DFT results

formula & symmetry & method & mean atomic volume [Å³/atom] \\
\hline
Y-Mg-Ga compound Y$_{3}$MgGa & Cmcm & r2SCAN & 26.5 \\
scandium nickel silicide (Sc$_{3}$Ni$_{2}$Si$_{4}$) & Pnma & r2SCAN & 15.3 \\
lanthanum cobalt ruthenium germanide (LaCoRuGe$_{2}$) & I-4m2 & r2SCAN & 18.0 \\
Sc-Co-Ru-In compound Sc$_{4}$CoRu$_{2}$In & R-3m & r2SCAN & 17.5 \\
bismuth manganese bromide (Bi$_{2}$MnBr$_{8}$) & C2/m & r2SCAN+U+rVV10 & 30.1 \\
Ti3NiIr2Ga2Al & Amm2 & r2SCAN & 14.6 \\
calcium europium bismuth oxide (Ca$_{2}$Eu$_{2}$Bi$_{2}$O) & I4/mmm & r2SCAN+rVV10 & 28.0 \\
Rh2GeP & Pmc21 & r2SCAN & 14.5 \\